{"formula": "Ta-terminated rock-salt TaN(111)/fcc Rh(111) interface", "case": "stack given from the bottom upwards, 3:4 matched surface cells, coherency strain up to 0.1%, azimuthal misorientation 30° between successive crystals' close-packed rows", "xc": "r2SCAN meta-GGA", "remark": "an idealized interface", "net Bader charge per area of the lower TaN [e/nm²]": 6.9, "net Bader charge per area of the upper Rh [e/nm²]": -6.9}